Calculated properties

r2SCAN+SOC gives a (001) slab of HgP2 (P4_32_12) (slab thickness = 19.6 Å) (remark: doubtful: it includes the strain energy of another functional's geometry) an E_surf of 0.40 J m-2.